Simulation summary

SrCa5Pt3Li3 (space group Cm)
functional: r²SCAN
shortest distance from Li to its first shell of neighbours: 2.449 Å
longest distance from Li to its first shell of neighbours: 2.482 Å

Co1 Ta7 (space group Pm3̄, #200), +0.75% biaxial strain parallel to (001)
functional: r²SCAN
volume: 17.5 Å³ per atom